Calculated properties

(1 1 1) cubic Mo3V surface [Fm-3m] / r2SCAN / surface energy γ: 3.35 J m-2
MgOsSi [Pnma], (102) surface / r2SCAN / surface energy γ: 1.74 J m-2